Computed values

Compound & Space group & Method & Remark & PdNi$_2$AgSn$_2$–PdNi$_2$AuSn$_2$ mixing energy (Cmmm endmembers as reference) [meV atom⁻¹] \\
\hline
Pd$_2$Ni$_4$AgAuSn$_4$ & Immm & AM05 & doubtful: it includes the strain energy of another functional's geometry & 0.035 \\